| Compound | System | Method | Remark | Al-I distance in the transition state (breaking bond) [Å] | Magnitude of the transition state's imaginary frequency (rigid slab) [cm-1] | Net Bader charge on the adsorbate in the transition state [e] | Zero-point correction to the forward barrier [eV] |
|---|---|---|---|---|---|---|---|
| decomposition of AlI3* to AlI2* + I* over aluminum-terminated Al3Ti(110) with preadsorbed chlorine (10.0 atoms/nm²) | 1.4 nm² cell | rev-vdW-DF2 | the layer has a lower arrangement that the search missed; the surface itself rearranges; may include a further rebuilding of the surface | 3.86 | 23 | 0.51 | -0.01 |
| the reaction Al(CH3)2ClI* → Al(CH3)2Cl* + I* on Al/Cu-terminated η2-CuAl(001) (axes b < c < a) | - | rev-vdW-DF2 | - | 3.01 | 51 | -0.93 | -0.01 |